Simulation summary

[PET-OMAD-S (machine-learned potential)] hafnium trichloride (P63/mcm) (remark: doubtful: it includes the strain energy of another functional's geometry): energy relative to the P-31m phase = -42.96 meV/atom